Computed values

Crystal, Space group, Case, Theory, Remark, Result
orthorhombic TiSi, Cmmm, "tantalum dopant on a titanium site, 1-in-16 replacement", GGA-PBEsol, -, density of states within about 0.4 eV of the Fermi level 0.589 states/eV per atom
tetragonal TaW6, I4/mmm, -, LDA (VWN), -, density of states within about 0.4 eV of the Fermi level 0.422 states/eV per atom
orthorhombic NbW2MoSe8, Pmm2, "neutral molybdenum-on-tungsten antisite (site 1 of 2), 24-atom simulation cell", GGA-PBE, -, density of states within about 0.4 eV of the Fermi level 0.268 states/eV per atom
rock salt SnP, Fm-3m, "neutral tin vacancy, 32-atom simulation cell", revPBE, -, density of states within about 0.4 eV of the Fermi level 0.364 states/eV per atom
trigonal HfTi2N3, P-3m1, "neutral hafnium-on-titanium antisite, 24-atom simulation cell", r²SCAN, -, density of states within about 0.4 eV of the Fermi level 0.349 states/eV per atom
rhombohedral TiTaCN, R3m, "vanadium dopant on a titanium site, 1-in-13 replacement", GGA-PBEsol, -, density of states within about 0.4 eV of the Fermi level 0.330 states/eV per atom
monoclinic ZrSnS2Se2, P2/m, -, PBE+D3(BJ), doubtful, density of states within about 0.4 eV of the Fermi level 0.173 states/eV per atom
Zr2Rh, I4/mcm, -, AM05, -, density of states within about 0.4 eV of the Fermi level 1.255 states/eV per atom
Hf4ZrN5, C2/m, "C substituting for N (site 3 of 3), 1 in 15", GGA-PBEsol, -, density of states within about 0.4 eV of the Fermi level 0.292 states/eV per atom
monoclinic HfZr4C2N3, Cm, "boron dopant on a carbon site (next to 2 Hf and 4 Zr), 1-in-6 replacement", GGA-PBE, -, density of states within about 0.4 eV of the Fermi level 0.254 states/eV per atom
monoclinic TaTiAl8, P2/m, -, GGA-PBE, -, density of states within about 0.4 eV of the Fermi level 0.549 states/eV per atom; shear modulus (Hill average) 43.11 GPa; Young's modulus (Hill average) 112.8 GPa; highest zone-centre vibration of the computed cell 351.4 cm⁻¹; energy of mixing from TiAl4 and TaAl4 in the R-3m structure -2.940 meV/atom
hexagonal AgAl4, P-6m2, -, GGA-PBEsol, -, density of states within about 0.4 eV of the Fermi level 0.374 states/eV per atom
Pt2NiCu9, P4/mmm, "Au substituting for Cu (site 4 of 4), 5.56% Au", GGA-PBE, doubtful, density of states within about 0.4 eV of the Fermi level 0.471 states/eV per atom
tetragonal MgMnN2, I-42d, -, GGA-PBEsol, doubtful, density of states within about 0.4 eV of the Fermi level 0.612 states/eV per atom
trigonal Sn2Ge3Si7, P3m1, "gallium dopant on a silicon site (site 5 of 7), 1-in-21 replacement", r²SCAN, -, density of states within about 0.4 eV of the Fermi level 0.076 states/eV per atom
rhombohedral LiSnTeSe, R3m, "bromine dopant on a selenium site, Br doping level: 14.3%", GGA-PBE, -, density of states within about 0.4 eV of the Fermi level 0.355 states/eV per atom
hexagonal YNi5, P6/mmm, -, revPBE, -, density of states within about 0.4 eV of the Fermi level 1.076 states/eV per atom; spin polarisation near the Fermi level -27.26 %; largest spin moment on one atom 0.347 μB
Ag3In, Fmmm, -, LDA, -, density of states within about 0.4 eV of the Fermi level 0.285 states/eV per atom
pyrite-type NiS2, Pa-3, "neutral Ni vacancy, 24-atom cell", GGA-PBEsol, -, density of states within about 0.4 eV of the Fermi level 0.676 states/eV per atom
trigonal Hf3TaSe7Te, P3m1, -, r²SCAN, -, density of states within about 0.4 eV of the Fermi level 0.259 states/eV per atom
GeCu2O4, Fddd, -, GGA-PBEsol, -, density of states within about 0.4 eV of the Fermi level 0.508 states/eV per atom
TaWO4, Cmmm, "Br substituting for O (next to 2 Ta and 1 W), 3.12% Br", GGA-PBE, -, density of states within about 0.4 eV of the Fermi level 0.442 states/eV per atom
hexagonal Be2YN2Br, P-6m2, "tellurium dopant on a bromine site, 1-in-4 replacement", GGA-PBE, "doubtful: the average over energy may be far from the value at the Fermi level itself, and can even change the other way", density of states within about 0.4 eV of the Fermi level 0.272 states/eV per atom
cubic Pt7Cu, Fm-3m, "neutral nitrogen interstitial, 32-atom simulation cell", GGA-PBE, -, density of states within about 0.4 eV of the Fermi level 1.065 states/eV per atom